{"formula": "O-site vacancy in an amorphous InGaZnO₄ model cooled at 270 K/ps", "case": "168-atom cell, configuration 6, Fermi energy at the conduction band edge, ½O₂ reference", "xc": "DD-PBE0", "remark": "a learned potential made the glass; not checked against measurements", "E_f + Em (lowest formation energy, long-range migration barrier), q = +2 [eV]": 4.07}
{"formula": "interstitial H in non-crystalline In-Ga oxide of metal ratio In:Ga = 1:1", "case": "sample average, EF set to the CBM, μ = ½E(H₂)", "xc": "r²SCAN", "remark": "a learned potential made the glass; the activation energy is too high, to judge by measurements", "E_f + Em (lowest formation energy, long-range migration barrier), q = +1 [eV]": 0.17}